When an In atom (bonded to 6 O; 3.87 Å from the defect) at an O vacancy (charge +2; the missing O was bonded to 2 In and 1 Zn; nearest metals In at 2.0 Å, In at 2.1 Å, Zn at 2.8 Å, Zn at 3.3 Å and Zn at 3.5 Å) in amorphous In-Zn oxide (In:Zn = 1:1) is calculated with LAK on r2SCAN geometries (remark: such values missed their lab check, which had only other elements; a learned potential made the glass), the ¹¹⁵In NMR quadrupolar coupling parameter C_Q is -148 MHz.
When the reaction Al-N + H2O → Al-OH + H-N of one molecule with one Al-N bond in AlN (amorphous) (one reaction site selected for a low transition state, bond length 2.04 Å, 4 N on the attacked Al, 4 Al on the leaving N, angles to that bond at N of 87°, 114° and 116°) is calculated with rev-vdW-DF2 on r2SCAN+rVV10 geometries (remark: not checked against measurements; a learned potential made the glass; the search is unsure in glasses with a metal), the reactant complex energy with respect to the isolated molecule and the empty glass is 0.18 eV.
We ran scalar-relativistic r2SCAN on a pair of neutral Tc and Ta atoms in vacuum (lowest electronic state found, interaction energy divided by the bare nuclear Coulomb repulsion) (remark: not checked against measurements) and found that its screening function Φ(R = 0.8 Å) is 0.0108, its screening function Φ(R = 0.9 Å) is 0.00711 and its screening function Φ(R = 1 Å) is 0.00464.
When bond scission in Ta(CH₃)₃* to give Ta(CH₃)₂* and CH₃* on the N-terminated ε-TaN(101̄1) slab is calculated with harmonic transition-state theory on r2SCAN+rVV10//rev-vdW-DF2 (remark: the same calculation in rev-vdW-DF2 missed its lab check on barriers), the log10 k_fwd (s⁻¹) at 200 °C is 10.9, the log10 k_fwd (s⁻¹) at 300 °C is 11.2, the log10 k_fwd (s⁻¹) at 400 °C is 11.5 and the log10 of the reverse reaction rate per site in s⁻¹ at unit coverages and 300 °C is 6.5.